Calculated properties

Compound & Space group & Case & Theory & Remark & Result \\
\hline
HfO$_{2}$-covered, gallium-terminated GaAs(001) & - & O atom (bonded to 3 Hf at 2.02 to 2.52 Å; 1.5 Å into the amorphous HfO2 from the interface) in a stack & PBEsol ΔSCF on HSE06 geometries & atoms' shifts narrowly missed their lab check; one small model of the interface & core-level shift (CLS) of O 1s from its mean binding energy at interior sites of the amorphous HfO$_{2}$ -0.26 eV; O 1s binding energy shift without final-state screening, measured from the average line inside the amorphous HfO$_{2}$ 0.06 eV; final-state term of ΔE$_{B}$(O 1s) relative to the mean line inside the a-HfO$_{2}$ -0.32 eV \\
a-SiO$_{2}$-coated a-InGaZnO$_{4}$ & - & O atom (bonded to 1 H at 0.98 Å, 1 Ga at 1.86 Å and 1 In at 2.10 Å; bonded to the added H; 1.3 Å into the amorphous InGaZnO4 from the interface) at an O vacancy with added 2 H (charge +4; 0.8 Å into the amorphous SiO2 from the interface) in a stack & r²SCAN ΔSCF on HSE06 geometries & atoms' shifts narrowly missed their lab check; one small model of the interface; includes a wider rearrangement of the stack; the passivant doesn't stay bonded at the defect & ΔBE(O 1s) vs. the interior mean of defect-free amorphous InGaZnO$_{4}$ 2.50 eV \\
amorphous InGaZnO4 (cooled at 3 K/ps) & - & O atom (of a hydroxyl; neighbours Ga at 1.97 Å (which has 4 O), In at 2.19 Å (6 O); H at 0.969 Å; 0.97 Å from the defect) at interstitial H (charge -1; as a hydroxyl; nearest metals Ga at 2.4 Å, Ga at 2.5 Å, Zn at 2.5 Å, Ga at 2.8 Å and In at 2.8 Å) & HSE06 ΔSCF on r²SCAN geometries & a learned potential made the glass; the structure isn't a minimum in HSE06; metals trap two of the electrons, and in HSE06 such forms are almost never as stable as charge +1; includes a lasting rearrangement of the glass; without the cell's charged background, about 0.2 eV higher per unit of positive charge & ΔE$_{B}$(O 1s) with respect to the pristine-film O average 0.93 eV \\
a-In-Ga-O (cation ratio In:Ga = 1:1) & - & O atom (neighbours Ga at 1.89 Å (which has 4 O), In at 2.08 Å (4 O), In at 2.18 Å (5 O); 2.12 Å from the defect) at an O vacancy (charge +2; the missing O was bonded to 2 In and 1 Ga; nearest metals In at 2.2 Å, In at 2.4 Å, Ga at 2.8 Å, Ga at 3.1 Å and Ga at 3.4 Å) & LAK ΔSCF on r²SCAN geometries & not checked against measurements; a learned potential made the glass; includes a lasting rearrangement of the glass; without the cell's charged background, about 0.2 eV higher per unit of positive charge & ΔE$_{B}$(O 1s) with respect to the pristine-film O average 0.52 eV \\
amorphous In-Ga-Zn oxide (In:Ga:Zn = 2:2:1) & - & O atom (neighbours Zn at 1.93 Å (which has 4 O), Zn at 1.96 Å (4 O), In at 2.05 Å (6 O); 2.9 Å from the defect) at interstitial H (charge -1; as H on metal; nearest metals In at 1.8 Å, Ga at 2.7 Å, In at 2.9 Å, Ga at 3.3 Å and Ga at 3.7 Å) & HSE06 ΔSCF on r²SCAN geometries & not checked against measurements; a learned potential made the glass; usually not the lowest form at this charge; includes a lasting rearrangement of the glass; without the cell's charged background, about 0.2 eV higher per unit of positive charge & ΔE$_{B}$(O 1s) with respect to the pristine-film O average -0.76 eV \\
HfO$_{2}$ on Si(001) with a nitrided SiO$_{2}$ interfacial layer & - & O atom (bonded to 3 Hf at 2.03 to 2.06 Å; 4.8 Å into the amorphous HfO2 from the SiO2/HfO2 interface nearest the channel's lower face) in a stack & r²SCAN ΔSCF on HSE06 geometries & atoms' shifts narrowly missed their lab check; one small model of the interface; includes this model's interface dipole & ΔE$_{B}$(O 1s) relative to the average inside the amorphous SiO$_{2}$ on the upper channel face -1.63 eV \\
β-Si$_{3}$N$_{4}$(0001) surface with 6.0 NH$_{2}$ and 6.0 NH groups per nm² & - & O atom (bonded to C and Ti; accepting an H bond from N; one of 4 alike) of intact adsorbed Ti(OiPr)4, adsorbed at a surface density of 0.67 × 10¹⁴ per cm² & r²SCAN ΔSCF on r²SCAN+rVV10 geometries & not checked against measurements & core-level O 1s binding-energy shift (relative to O bonded to C and Ti in gaseous Ti(OiPr)4) -1.69 eV; initial-state part of the O 1s shift (relative to O bonded to C and Ti in gaseous Ti(OiPr)4) -0.79 eV; final-state (screening) part of the O 1s shift (relative to O bonded to C and Ti in gaseous Ti(OiPr)4) -0.90 eV \\
zircon-type ZrSiO$_{4}$ & - & Zr-site vacancy, charge -2, atom: O with 1 O at 1.49 Å, 1 Si at 1.71 Å and 1 Zr at 2.38 Å, 2.3 Å from the defect & r²SCAN ΔSCF & such values missed their lab check; less sure, as charge may have moved towards the hole & O 1s core-level shift (CLS) referenced to the ideal bulk crystal 1.88 eV; final-state term of the O 1s CLS (referenced to the defect-free bulk) -0.17 eV \\
clean (010)-oriented NiSi surface (Pnma convention, b shorter than a and c) & - & O atom (bonded to O, and to Si of the surface; one of 2 alike) of intact adsorbed O2, adsorbed at a surface density of 0.89 × 10¹⁴ per cm² & r²SCAN ΔSCF on r²SCAN+rVV10 geometries & not checked against measurements; the thin slab distorts; the surface is metastable, as it has a lower form; at best metastable, as a reacted form is lower & shift in O 1s core ionisation energy (binding energy plus adsorbate-free surface work function) relative to oxygen attached to 2 H in H$_{2}$O gas -4.31 eV; O 1s binding-energy shift excluding final-state relaxation, with the pre-adsorption surface work function added (reference: O bonded to 2 H in gas-phase H$_{2}$O) 1.61 eV; core-hole screening part of ΔE$_{B}$(O 1s) relative to O coordinated by 2 H in H$_{2}$O(g), with the adsorbate-free work function Φ added -5.92 eV \\
bare (001) surface of C54-TiSi$_{2}$ & - & O atom (bonded to 2 Si and Ti of the surface) of reacted O3 (split into 3 × O (on Si and Ti)), adsorbed at a surface density of 0.64 × 10¹⁴ per cm² & RPBE ΔSCF on r²SCAN+rVV10 geometries & not checked against measurements; the thin slab distorts; the surface is metastable, as it has a lower form; other products may be lower & O 1s core-level shift vs. O-bonded O in gaseous O$_{3}$ (adsorbate-free surface work function added to the binding energy) -6.36 eV \\
alpha-quartz SiO2 & P3221 & Ga on Si's site next to interstitial H, charge 0, atom: O with 1 H at 0.98 Å, 1 Si at 1.68 Å and 1 Ga at 1.99 Å, 1.0 Å from the defect & HSE06 ΔSCF on r²SCAN geometries & such values missed their lab check & O 1s core-level shift (CLS) referenced to the ideal bulk crystal 1.80 eV \\
a-In–Ga–Zn–O with cation ratio In:Ga:Zn = 4:1:1 & - & O atom (of a hydroxyl; neighbours Zn at 2.05 Å (which has 4 O), In at 2.16 Å (6 O), In at 2.16 Å (6 O); H at 1.015 Å; 1.01 Å from the defect) at interstitial H (charge +1; as a hydroxyl; nearest metals Zn at 2.2 Å, Zn at 2.3 Å, In at 2.7 Å, In at 2.7 Å and In at 2.8 Å) & r²SCAN ΔSCF & a learned potential made the glass; includes a lasting rearrangement of the glass; without the cell's charged background, about 0.2 eV higher per unit of positive charge & ΔE$_{B}$(O 1s) with respect to the pristine-film O average 1.22 eV \\